First-principles data

According to vdW-DF-cx, N incorporated on the C sublattice (N_C) in MAX-phase Ti₂GaC (substitution level 1/8) (remark: doubtful: it includes the strain energy of another functional's geometry) has a substitution energy E_sub of -2.71 eV. According to DFT-HSE06, a neutral Al-on-Ir antisite in Ir2RhAl3 (P4/mmm) (24-atom cell) has a density of states within about 0.4 eV of the Fermi energy of 0.219 states/eV per atom. At the r²SCAN+SOC level, a (100)-oriented LaAg₄Al₂ surface (I4/mmm) (10.4 Å thick) shows a WF of 3.83 eV. According to DFT-HSE06, ZnCd₅Se₃TeS₂ (Pm) (remark: doubtful: it includes the strain energy of another functional's geometry) has a mixing energy relative to ZnCd₅Se₃Te₃ and ZnCd₅Se₃S₃ in the Pm structure of 12.27 meV atom⁻¹.